Computed values

Compound; Space group; Case; Method; Energy at which optical absorption first reaches 10 per micrometre [eV]; Reflectance R at λ = 589 nm [%]; n(589 nm); Extinction coefficient at 589 nm; n(193 nm); Extinction coefficient at 193 nm
monoclinic SrMgO4; C2; +1.5% biaxial strain in the (100) plane; mBJ; 6.026; 5.682; 1.626; 0.000; 1.864; 0.209
MgZnBiSbN4; Pc; -1% biaxial strain in the (001) plane; PBEsol; 1.619; 33.16; 2.980; 1.411; 2.103; 1.655
hexagonal YAlCO; P6_3mc; -; revTPSS; 2.434; 29.52; 3.379; 0.036; 2.337; 1.114
monoclinic Ge2C3; C2/m; -; mBJ; 2.731; 30.84; 3.495; 0.102; 2.988; 2.451